PBEsol+DMFT gives the (0001) surface of Mg4Rh2Ag3 (P-3m1) (8.4 Å film) a calculated band gap of 0.00 eV. LDA predicts that a (010)-oriented film of CuP4 (about 7 Å thick, with Sb for the outermost P) has a calculated band gap of 0.00 eV.